LDA predicts that the (10-11) surface of hexagonal diamond Si (P63/mmc) (7.3 Å film, hydrogen-capped) has a valence band maximum below the vacuum level of 4.9 eV.
r2SCAN gives the (100) surface of MnBiS2Br (C2/m) (12.5 Å film) (remark: not the ground state) a magnetization M of 1.0 μB per atom.
r2SCAN predicts that Br6KRbRe (#216) (remark: not the ground state; doubtful: the cell and its end members may not have kept one structure) has a mixing enthalpy with respect to Fm-3m Rb2ReBr6 and Fm-3m K2ReBr6 of 0.516 meV/atom.
PBEsol gives GeMg2O8SiZn2 (#8) an electron band mass of 0.33 m₀.
vdW-DF2 predicts that a (110) slab of Al2CrMn (#99) (4.1 Å thick) (remark: doubtful) has a WF of 4.7 eV.
PET-MAD-S 1.6+D3(BJ) (machine-learned potential) gives B4TeSe3S4 (P1) a bulk modulus K of 12 GPa.
HSE06 predicts that a neutral H interstitial in ScOsGe (P-62m) (27-atom cell, from the pure elements) (remark: doubtful: it includes the strain energy of another functional's geometry) has an E_f of 0.4 eV.
HSE06 predicts that Bi substituting for Sb (6-fold site) in YPd6Sb4 (P-6m2) (1 in 12) has a density of states within about 0.4 eV of the Fermi energy of 0.328 states/eV per atom.